Calculated properties

## Al<sub>2</sub>TaNbO<sub>8</sub> (No. 3)
PBEsol results
mass density: 6.317 g/cm³
average nearest-neighbor distance ⟨d<sub>NN</sub>⟩: 1.894 angstrom
cell length a: 4.527 angstrom
cell parameter along the b axis: 5.439 angstrom
c: 4.868 angstrom
interaxial angle β in the conventional cell: 91.62 °